Computed values

* BaGaIrO6 (space group P312): r2SCAN EFG tensor eigenvalue Vzz for Ba -7.31 ×10²¹ V/m², electric field gradient asymmetry η at the barium nucleus 0.62, modulus of the barium nuclear quadrupole coupling e²Qq/h 41.7 MHz, highest nuclear quadrupole resonance frequency of barium 22.2 MHz, EFG tensor eigenvalue Vzz for Ga -6.18 ×10²¹ V/m², electric field gradient asymmetry η at the gallium nucleus 0.25
* Nb3VSn2C2 (space group P3m1): r2SCAN EFG tensor eigenvalue Vzz for V 0.90 ×10²¹ V/m², electric field gradient asymmetry η at the vanadium nucleus 0.00, modulus of the vanadium nuclear quadrupole coupling e²Qq/h 1.13 MHz, highest nuclear quadrupole resonance frequency of vanadium 0.243 MHz
* Li4SnIrO6 (space group C2): r2SCAN EFG tensor eigenvalue Vzz for Sn 4.15 ×10²¹ V/m², electric field gradient asymmetry η at the tin nucleus 0.12
* Sm2PdGa12 (space group P4/nbm): r2SCAN EFG tensor eigenvalue Vzz for Pd 1.48 ×10²¹ V/m², electric field gradient asymmetry η at the palladium nucleus 0.00, modulus of the palladium nuclear quadrupole coupling e²Qq/h 23.7 MHz, highest nuclear quadrupole resonance frequency of palladium 7.10 MHz
* Ba2LaTaO6 (space group R-3): r2SCAN EFG tensor eigenvalue Vzz for O -1.25 ×10²¹ V/m², electric field gradient asymmetry η at the oxygen nucleus 0.80, modulus of the oxygen nuclear quadrupole coupling e²Qq/h 0.776 MHz, highest nuclear quadrupole resonance frequency of oxygen 0.212 MHz
* Ta3FeAl2C (space group Fd-3m): r2SCAN EFG tensor eigenvalue Vzz for Ta -24.4 ×10²¹ V/m², electric field gradient asymmetry η at the tantalum nucleus 0.47, modulus of the tantalum nuclear quadrupole coupling e²Qq/h 1871 MHz, highest nuclear quadrupole resonance frequency of tantalum 392 MHz, EFG tensor eigenvalue Vzz for Fe -3.54 ×10²¹ V/m², electric field gradient asymmetry η at the iron nucleus 0.11
* Ba (space group Fddd): r2SCAN EFG tensor eigenvalue Vzz for Ba -0.42 ×10²¹ V/m², electric field gradient asymmetry η at the barium nucleus 0.91, modulus of the barium nuclear quadrupole coupling e²Qq/h 2.41 MHz, highest nuclear quadrupole resonance frequency of barium 1.36 MHz
* Rb4TlAc3O8 (space group R-3m): r2SCAN EFG tensor eigenvalue Vzz for Tl 7.46 ×10²¹ V/m², electric field gradient asymmetry η at the thallium nucleus 0.03, EFG tensor eigenvalue Vzz for Ac 45.2 ×10²¹ V/m², electric field gradient asymmetry η at the actinium nucleus 0.19